the PtSn2/InP(110) interface was studied in r²SCAN with HSE06 band edges (remark: this method failed its lab check), where its electron barrier equals 0.44 eV and its hole barrier equals 0.90 eV. P4/nmm BiOF(001) on P21 HfZrO4(001) [ferroelectric hafnia (100)] was studied in r²SCAN+rVV10, where its work of separation equals 1.13 J/m², its shortest distance across equals 2.24 Å and its interface dipole equals -1.52 eV. the ScIr/diamond(111) interface was studied in r²SCAN with HSE06 band edges (remark: this method failed its lab check), where its electron barrier equals 3.92 eV and its hole barrier equals 1.38 eV. Within HSE06 with spin–orbit coupling, InAlN (12.5% In)/AlGaN (50% Al), coherently strained to (0001)-oriented GaN (remark: this method failed a lab check: barrier for holes) is found to have a hole barrier from the first layer into the second of -0.161 eV. the CuAl(001)/Bi2O2Se(103) interface was studied in r²SCAN+rVV10 (remark: this method failed a lab check: work of separation), where its work of separation equals 1.46 J/m². H in an interstitial site at the interface between TiSi(001) and the Si(111) substrate (0.49×10¹⁴ per cm²) was studied in r2SCAN (remark: the contact is strongly strained; an idealized interface; this method failed its lab check), where its segregation energy (from the interior of Si) equals -1.47 eV and its segregation energy (from the interior of TiSi) equals -0.01 eV. the Pt5Se4(001)/InGaSb2(100) [zincblende (110)] interface was studied in r²SCAN+rVV10, where its shortest distance across equals 2.63 Å and its interface dipole equals 0.63 eV. Mo(110) on BaO(001) (rock salt structure) was studied in r²SCAN+rVV10 (remark: this method failed a lab check: a work of adhesion's change between two substrates), where its work of separation equals 1.23 J/m², its work of adhesion (at most twice the metal's surface energy) equals 1.23 J/m² and its contact angle equals 130 degrees.